DFT results

1. a-Ge13Sb51Se36: r2SCAN+rVV10 (remark: a learned potential made the glass) density 5.488 g/cm³, Young's modulus 26.1 GPa, mean coordination 2.86, mean bond length 2.694 Å, formation energy -0.0430 eV/atom
2. amorphous Hf36Zr35Al29 oxide: r2SCAN+rVV10 (remark: a learned potential made the glass) density 6.438 g/cm³, Young's modulus 141 GPa, mean coordination of the cations 5.87, mean bond length 2.045 Å, formation energy -3.56 eV/atom
3. amorphous Ge14As11Si10Se65: a learned potential density 3.735 g/cm³, number density 31.00 atoms/nm³, mean coordination 2.598
4. a-Hf0.91Sc0.09O1.955: r2SCAN+rVV10 (remark: a learned potential made the glass) density 9.039 g/cm³, Young's modulus 144 GPa, mean coordination of the cations 6.40, mean bond length 2.103 Å, formation energy -3.74 eV/atom
5. a-Zr0.78Ti0.15Si0.07O2: r2SCAN+rVV10 (remark: a learned potential made the glass) density 5.057 g/cm³, Young's modulus 136 GPa, mean coordination of the cations 6.21, mean bond length 2.083 Å, formation energy -3.56 eV/atom
6. amorphous Sb21Ga14Te65: r2SCAN+rVV10 (remark: a learned potential made the glass) density 5.669 g/cm³, Young's modulus 23.9 GPa, mean coordination 2.81, mean bond length 2.799 Å, formation energy -0.103 eV/atom
7. amorphous Co58Ta17W14Zr11: DFT (r2SCAN) (remark: a learned potential made the glass) density 12.00 g/cm³, mean coordination 12.3, mean bond length 2.702 Å, formation energy 0.0819 eV/atom
8. a-Al0.76Nb0.24O1.74: r2SCAN+rVV10 (remark: a learned potential made the glass) density 3.774 g/cm³, Young's modulus 138 GPa, mean coordination of the cations 4.96, mean bond length 1.863 Å, formation energy -3.10 eV/atom
9. amorphous Si57Al43 oxide: a learned potential density 2.408 g/cm³, number density 71.91 atoms/nm³, mean coordination of the cations 4.094
10. amorphous Zr59Si41 oxide: r2SCAN+rVV10 (remark: a learned potential made the glass) density 4.081 g/cm³, Young's modulus 98.2 GPa, mean coordination of the cations 5.25, mean bond length 1.967 Å, formation energy -3.34 eV/atom
11. a-Si0.67Al0.24Y0.09OxNy (N/(N+O) = 0.22): r2SCAN+rVV10 (remark: a learned potential made the glass) density 2.902 g/cm³, Young's modulus 113 GPa, mean coordination of the cations 4.22, mean bond length 1.781 Å, formation energy -2.61 eV/atom
12. a-Ge27Se47Si5Te21: r2SCAN+rVV10 (remark: a learned potential made the glass) density 4.384 g/cm³, Young's modulus 16.7 GPa, mean coordination 2.64, mean bond length 2.446 Å, formation energy -0.158 eV/atom
13. a-Si0.66Zr0.19Mg0.15OxNy (N/(N+O) = 0.35): r2SCAN+rVV10 (remark: a learned potential made the glass) density 3.355 g/cm³, Young's modulus 132 GPa, mean coordination of the cations 4.50, mean bond length 1.867 Å, formation energy -2.37 eV/atom
14. a-Ge46S22Se19Te13: r2SCAN+rVV10 (remark: a learned potential made the glass) density 4.482 g/cm³, Young's modulus 29.9 GPa, mean coordination 2.90, mean bond length 2.476 Å, formation energy -0.115 eV/atom
15. a-Zr0.65Ta0.35O2.175: r2SCAN+rVV10 (remark: a learned potential made the glass) density 6.489 g/cm³, Young's modulus 127 GPa, mean coordination of the cations 6.33, mean bond length 2.089 Å, formation energy -3.42 eV/atom
16. B6Co30Fe58P6 amorphous alloy: DFT (r2SCAN) (remark: a learned potential made the glass) density 7.722 g/cm³, mean coordination 12.4, mean bond length 2.524 Å, formation energy 0.0104 eV/atom